Q: What does r2SCAN, with HSE06's ε∞ give for CuZnTiO₄ (space group Imma, No. 74)?
A: The highest vibration at Γ, with the longitudinal shift is 704 cm⁻¹.

Q: What does DFT-r2SCAN give for Sr2C12HF (space group P-6m2)?
A: The volume is 11 Å³/atom.

Q: What does r2SCAN+U, with HSE06's ε∞ give for AlCrO₂(OH)₂ (space group Pm, No. 6)?
A: The static dielectric constant is 10.

Task: estimate the DFT-r2SCAN result for AgGaGe₂P₄ (space group I4̄, No. 82).
Answer: volume 21 Å³/atom

Q: What does DFT-HSE06 give for Ba₄Y₃AgAl₄O₁₅ (space group Cmc2₁, No. 36)?
A: The calculated band gap is 4.1 eV.

Task: estimate the DFT-HSE06 result for Os₈Al₄Ge₃Si₆ (space group C2/c, No. 15).
Answer: calculated band gap 1.1 eV

Q: What does r2SCAN's bands fitted to HSE06's (with spin-orbit coupling) give for magnesium antimonide (space group I4̄2d, No. 122) (temperature: 900, bands: hse06, carriers: holes, doping: 19)?
A: The band gap of the bands used, in HSE06 with spin-orbit coupling is 1.52 eV.

Task: estimate the r2SCAN+rVV10 result for Zr(SeO3)2 (space group Pa-3).
Answer: formation energy -1.8 eV/atom
When Zr(SeO3)2 (phase not stated) is measured, the formation enthalpy is -1609.5 kJ/mol (298.15 K, HF solution calorimetry).

Task: estimate the DFT-r2SCAN result for LaCoGe (space group P6̄2m, No. 189).
Answer: bulk modulus 74 GPa

Task: estimate the DFT-r2SCAN result for the InSb₂ (022̄1) surface (space group P3̄m1, No. 164).
Answer: surface energy 0.3 J/m2

Task: estimate the DFT-r2SCAN result for YCoC₂ (space group Amm2, No. 38).
Answer: shear modulus 103 GPa and Young's modulus 258 GPa

Q: What does DFT-r2SCAN give for AgCu₂AlGeS₅ (space group Cc, No. 9)?
A: The electronic permittivity by r2SCAN is 7.63.

Task: estimate the r2SCAN+rVV10 result for Ca₂TiNbO₆ (space group R3̄, No. 148).
Answer: volume 12 Å³/atom

Q: What does DFT-r2SCAN give for Rb₄CaP (space group P4/nmm, No. 129)?
A: The volume is 63 Å³/atom.

Task: estimate the B3LYP result for SnBrF (space group Pnma).
Answer: net magnetic moment 0.0 μB/atom

Q: What does DFT-r2SCAN give for Pt₃Se₄ (space group R3̄m, No. 166)?
A: The spin polarisation of the current, negative for the minority spin is 0.00 %, the lowest plasma frequency of any direction is 2.72 eV, the highest plasma frequency of any direction is 4.51 eV, the resistivity times mean free path is 19.8 10⁻¹⁶ Ω m², the resistivity times mean free path, along the best axis is 15.7 10⁻¹⁶ Ω m² and the resistivity times mean free path, along the worst axis is 41.6 10⁻¹⁶ Ω m².

Q: What does r2SCAN+U give for Ba3Cr2O8 (space group C2/c)?
A: The formation energy is -2.7 eV/atom.

Task: estimate the Eliashberg theory (on r2SCAN's linear response, with PBEsol's spin-orbit correction) result for iridium trioxide (space group R3̄c, No. 167) (spin-orbit: if heavy).
Answer: coherence length without defects in r2SCAN, with any correction for spin-orbit coupling 404 nm and product of λ and the phonons' mean square energy in r2SCAN, with any correction for spin-orbit coupling 906 meV²

Q: What does Boltzmann equation in r2SCAN give for RbKSnSi₃As₆ (space group C2/c, No. 15) (temperature: 300)?
A: The mean lattice thermal conductivity at 300 K by the Boltzmann equation in r2SCAN is 0.63 W/(m K), the lattice thermal conductivity in its worst direction at 300 K by the Boltzmann equation in r2SCAN is 0.25 W/(m K), the ratio of the best direction's lattice thermal conductivity to the worst's at 300 K by the Boltzmann equation in r2SCAN is 3.37, the mean width of the phonons, as a share of their frequency, in r2SCAN at 300 K is 5.8 % and the share of the lattice thermal conductivity that is tunnelling between modes in r2SCAN at 300 K is 32 %.

Q: What does DFT-PBEsol give for the TiNbRu₂ (221) surface (space group Fm3̄m, No. 225)?
A: The surface energy is 2.6 J/m2.

Task: estimate the anisotropic Eliashberg theory in r2SCAN result for Na₄Cl (space group R3̄m, No. 166).
Answer: superconducting temperature by anisotropic Eliashberg theory in r2SCAN 0.0 K

Q: What does r2SCAN, for the best-conducting or the mean polarisation give for Sc₃VO (space group P4/mmm, No. 123) (remark: above a zero of ε1 at 0.32 eV that is too damped to count)?
A: The energy of the lowest plasmon for the best-conducting or the mean polarisation is 8.42 eV.

Q: What does DFT-r2SCAN give for half-Heusler ScNiSb (space group F-43m)?
A: The net magnetic moment is 0.0 μB/atom.

Task: estimate the DFT-r2SCAN result for Ga₃Rh₅O₁₂ (space group R3, No. 146).
Answer: energy above competing phases 40 meV/atom